HISS predicts that a vacancy of Si in α-quartz SiO2 (P3221) (net spin 0 μB at charge 0 and 1 μB at charge -1, in a metastable form at charge -1) (remark: a lower electronic state was found; one charge is never the lowest (negative U); one vibration describes it poorly; from an extrapolated curve; such values missed their lab check) has a Huang–Rhys factor S for relaxation in charge state -1 from the geometry of charge state 0 of 230.
DD-r²SCAN gives O_{i} in beta-Si3N4 (P63/m) (N↑ − N↓ equivalent to 1 μB at q = -1 and 0 μB at q = -2) (remark: one charge is never the lowest (negative U); one vibration describes it poorly; such values missed their lab check) a Huang–Rhys factor S for relaxation in charge state -1 from the geometry of charge state -2 of 31, a 1D effective phonon energy ħΩ, charge -1, -1/-2 CCD of 39 meV, a Huang–Rhys factor S for relaxation in charge state -2 from the geometry of charge state -1 of 47, a 1D effective phonon energy ħΩ, charge -2, -1/-2 CCD of 45 meV and an emission bandwidth at 0 K for electron capture by a center of charge -1 of 0.48 eV.
r²SCAN gives Pd_{Hf} in monoclinic HfO2 (P21/c) (N↑ − N↓ equivalent to 1 μB at q = -3 and 0 μB at q = -4) (remark: it has rearranged away from the named sites; a lower electronic state was found; one vibration describes it poorly; such values missed their lab check) a Huang–Rhys factor S for relaxation in charge state -3 from the geometry of charge state -4 of 76, a 1D effective phonon energy ħΩ, charge -3, -3/-4 CCD of 21 meV, a Huang–Rhys factor S for relaxation in charge state -4 from the geometry of charge state -3 of 64 and a 1D effective phonon energy ħΩ, charge -4, -3/-4 CCD of 22 meV.